At the DFT-HSE06 level, TaCoSi in F$\bar{4}$3m (remark: doubtful: it includes the strain energy of another functional's geometry) shows an energy of formation of -0.5 eV per atom.
According to PET-OMat-S (machine-learned potential), ZnPd3 in P63/mmc has a bulk modulus of 156 GPa.
At the DFT-r2SCAN level, SrMnP in P4/nmm (under 4.5 GPa) shows a density of states within about 0.2 eV of the Fermi level of 0.364 states/eV per atom, a spin polarisation near the Fermi level of -43.42 % and a largest spin moment on one atom of 2.059 μB.
According to DFT-HSE06, HfRh4Cu2Si in P4/mmm has a density of states within about 0.2 eV of the Fermi level of 0.317 states/eV per atom, a shear modulus (Hill average) of 82.79 GPa, a Young's modulus (Hill average) of 220.7 GPa, an elastic constant C11 of 327.3 GPa, an elastic constant C12 of 137.2 GPa and an elastic constant C13 of 192.7 GPa.
According to GW (G0W0@HSE06), lanthanum copper oxysulfide in P4/nmm has a calculated smallest direct gap of 3.061 eV. Measurements on LaCuOS (P4/nmm) find a band gap of 3.14 eV (tetragonal, direct).
According to PET-MAD-S 1.6 (machine-learned potential), AuZn$_{8}$ in I4/mmm has a bulk modulus of 85 GPa.
According to DFT-r2SCAN, LiAlSiGeO6 in P2 (+0.5% biaxial strain in the (010) plane) has a calculated band gap of 5.0 eV.
At the DFT-r2SCAN level, La4In5S13 in Pbam shows a density of states within about 0.4 eV of the Fermi level of 0.148 states/eV per atom, a shear modulus (Hill average) of 23.98 GPa, a Young's modulus (Hill average) of 64.47 GPa, a Poisson's ratio (Hill average) of 0.344, a longitudinal speed of sound in a polycrystal of 4.533 km/s and a transverse speed of sound in a polycrystal of 2.210 km/s.
At the DFT-PBEsol level, Fe$_{6}$CN$_{2}$ in P$\bar{3}$1m shows a lowest optical phonon at the zone centre (negative if imaginary) of 151.2 cm⁻¹.
At the HSEsol level, an atomically thin sheet of InSiTe$_{3}$ (both in-plane lattice constants changed by -1.5%) shows a mean electron mass of 0.33 electron masses.
At the DFT-r2SCAN level, Hf$_{4}$Ga$_{2}$S in C2/m shows a density of 11.32 g/cm³, a mean distance to the nearest neighbour of 2.486 Å, a lattice constant b of 3.733 Å, a β of the conventional cell of 123.7 ° and a mean distance from the Hf site to its first shell of neighbours of 2.489 Å.
According to rev-vdW-DF2, Cd3Se2Te in P-3m1 has an elastic Debye temperature of 218.4 K.